Simulation summary

Calculations on Pt on Al's site in luzonite Ga3AlAs4 in P-43m (an ordered alloy) with DFT-HSE06 (remark: a lower state may be missing) yield an emission FWHM at room temperature for electron capture in charge state 0 of 0.23 eV.

With DD-RSH-CAM, we obtain for Cd on Li's site in ferroelectric LiTaO3 in R3c (remark: not converged with the cell's size; this method missed its lab check on levels) a full width at half maximum of the emission band at room temperature for hole capture at charge 0 of 0.67 eV.

With DFT-HSE06, we obtain for Si on P's site in GaAl3P4 in P-43m (an ordered alloy) (remark: not checked against measurements) an emission FWHM at room temperature for electron capture in charge state 0 of 0.35 eV.

With DD-RSH-CAM, we obtain for a Ru interstitial defect in zinc-blende cadmium telluride in F-43m, no. 216 (remark: a lower state may be missing; this method missed its lab check on levels) an emission FWHM at room temperature for electron capture in charge state +2 of 0.27 eV.

Calculations on Cd on Al's site in InAl3P4 in P-43m (an ordered alloy) with DD-RSH-CAM (remark: a charge may not be stable; this method missed its lab check on levels) yield an emission FWHM at room temperature for electron capture in charge state 0 of 0.23 eV.

Calculations on a P atom occupying an O lattice site in magnesium aluminate spinel in Fd-3m, no. 227 with DFT-HSE06 (remark: not checked against measurements) yield a full width at half maximum of the emission band at room temperature for hole capture at charge -1 of 0.75 eV.

Calculations on a Cr atom occupying an Al lattice site in Al4Sb3As in P-43m, no. 215 (alloy with ordered site occupancies) with DD-RSH-CAM (remark: this method missed its lab check on levels) yield an emission FWHM at room temperature for electron capture in charge state 0 of 0.19 eV.

Calculations on a Ni interstitial defect in GaAlSb2 in P-4m2, no. 115 (alloy with ordered site occupancies) with DFT-HSE06 (remark: a lower state may be missing; this method missed its lab check on levels) yield an emission FWHM at room temperature for electron capture in charge state +1 of 0.23 eV.

With DD-RSH-CAM, we obtain for a Re atom occupying an In lattice site in InAl7N8 in Cm, no. 8 (alloy with ordered site occupancies) a full width at half maximum of the emission band at room temperature for hole capture at charge +1 of 0.60 eV.

Calculations on a Bi atom occupying a Mg lattice site in Mg3CdTe4 in P-43m, no. 215 (alloy with ordered site occupancies) with DD-RSH-CAM yield a full width at half maximum of the emission band at room temperature for hole capture at charge 0 of 0.49 eV.

Calculations on Gd on Si's site in HfSiO4 in I41/amd with DD-RSH-CAM (remark: a charge may not be stable; this method missed its lab check on levels) yield an emission FWHM at room temperature for electron capture in charge state 0 of 0.99 eV.

Calculations on a Cu atom occupying an Al lattice site in Ga7AlAs8 in F-43m, no. 216 (alloy with ordered site occupancies) with DD-RSH-CAM (remark: this method missed its lab check on levels) yield a full width at half maximum of the emission band at room temperature for hole capture at charge -2 of 0.22 eV.

With DD-RSH-CAM, we obtain for a Ti interstitial defect in bixbyite lanthanum oxide (remark: a lower state may be missing; this method missed its lab check on levels) a full width at half maximum of the emission band at room temperature for hole capture at charge +3 of 0.80 eV.

With DFT-HSE06, we obtain for a La atom occupying a Ge lattice site in rutile germanium dioxide in P42/mnm, no. 136 (remark: not checked against measurements) an emission FWHM at room temperature for electron capture in charge state 0 of 0.81 eV.